Simulation summary

r2SCAN run on Ni solute at the Σ5(310)[001] STGB in fcc Cu, Cu-site substitution, d = 1.1 Å from the GB plane, GB area per solute 0.81 nm² (remark: this method missed its lab check) finished: segregation energy from a substitutional site in bulk Cu (negative if bound) = 0.14 eV
PBEsol run on α-cristobalite SiO₂(101) with a single-silanol density of 4.9 nm⁻², band of the O-H stretch of weakly hydrogen-bonded OH bonded to Si (one mode per cell) at the reacting site after the step O-HfCl3* + N2H4 → O-HfCl2(NHNH2)* + HCl (earlier: HfCl4 binds at O-H and loses Cl as HCl), in-plane cell area of 1.6 nm² (remark: not checked against measurements; the product may have lower forms; rough, from few k-points) finished: infrared intensity (per cell, summed over both in-plane directions) = 260 km/mol
r²SCAN+rVV10 run on P on Te's site in free-standing monolayer 2H-WTe2 (remark: such values missed their lab check) finished: transition level above valence band (+1/0) = -0.22 eV, transition level below conduction band (+1/0) = 1.40 eV, transition level relative to the vacuum level (+1/0) = -5.10 eV, transition level above valence band (0/-1) = 0.42 eV, transition level below conduction band (0/-1) = 0.76 eV, transition level relative to the vacuum level (0/-1) = -4.46 eV
rev-vdW-DF2//r²SCAN+rVV10 run on Cl-terminated Si₀.₅Ge₀.₅(100)-(2×1) surface with one Cl per dimer atom, removal of one surface atom as GeCl(g), surface area of 1.23 nm² per cell (remark: not checked against measurements; an upper bound; one random arrangement of the alloy) finished: removal energy (at the easiest site found, with any ligands taken from the surface) = 4.45 eV
ωB97M-V/SMD//B3LYP-D4 run on wet-chemical Si-H bond oxidation by aqueous H₂O₂ in a SiH(GeH₃)₂-H cluster representing SiGe, 1 M etchant, +3 explicit H2O, multi-step oxidation (remark: this method missed its lab check) finished: electronic energy of the reactant complex relative to the separated reactants = -23.9 kJ/mol, electronic energy of the first transition state relative to the separated reactants (Si-O forms and 2 H transfers) = 56.6 kJ/mol, electronic energy of the intermediate relative to the separated reactants (adduct) = 56.2 kJ/mol, electronic energy of the second transition state relative to the separated reactants (H-O forms, Si-H breaks and O-O breaks) = 99.9 kJ/mol, electronic energy of the product complex relative to the separated reactants = -448.1 kJ/mol
r2SCAN run on layered hexagonal (held flat) AlN with Zn on 16.7% of the cation sites and V on 8.33% of the cation sites, stress-free, one quasi-random Al36Zn8V4N48 cell (remark: not checked against measurements) finished: lattice constant a = 3.315 Å, lattice constant c = 4.235 Å
optB88-vdW on rev-vdW-DF2 geometries run on Co(0001) (clean surface), ordered monolayer of the carboxylic acid C12H24O2 (R-COOH → RCOO* + ½ H2, R = undecyl), coverage 5.44 molecules nm⁻², 2 per surface cell (remark: this kind of calculation missed its lab check; such changes were mostly too negative; noisy by about 0.05 eV) finished: change in work function on coating = -1.55 eV
rev-vdW-DF2 with HSE06 band edges run on cubic Y₂O₃ (space group Ia3̄), palladium interstitial (Pdᵢ), Δμ_i = 0 for all elements, relative to the elemental phases (remark: a lower state may be missing; not checked against measurements) finished: formation energy with Fermi level in mid gap = 3.56 eV, most stable charge with Fermi level in mid gap = 0.00 e
PBEsol run on polar orthorhombic (Pca21) HfO2 with Ce on 6.25% of the cation sites, clamped to the polar phase's (111) plane at -3% biaxial strain, in its own lowest orientation, one quasi-random Hf30Ce2O64 cell (remark: not checked against measurements) finished: calculated band gap (counting any defect levels) = 2.21 eV
r²SCAN+rVV10 run on H-terminated Si(001)-(2×1) with a nearby top-layer P atom (one atom, nearest equivalent site not bonded to the reaction site), reaction H* + H* → H2(g) (recombinative desorption) at neighbouring atoms of two dimers in one row (Si-H and Si-H), no hydrogen adsorbed on phosphorus, 2.36 nm^2 supercell (remark: not checked against measurements) finished: reaction energy (to the separated products) = 2.30 eV, reaction energy (to the adsorbed products, before desorption) = 2.26 eV, desorption energy of the gaseous product = 0.04 eV
PBEsol run on polar orthorhombic (Pca21) ZrO2 with La on 12.5% of the cation sites, Si on 6.25% of the cation sites and compensating vacancies on 3.12% of the O sites, stress-free, one quasi-random Zr26La4Si2O62 cell (remark: not checked against measurements; the polar phase is strongly distorted) finished: mean optical permittivity = 5.19
CCSD(T)//ωB97X-D3(BJ) run on gas-phase SnH(SiH₃) fragmentation yielding SnH and SiH₃ (remark: not checked against measurements) finished: bond dissociation energy at 0 K = 2.15 eV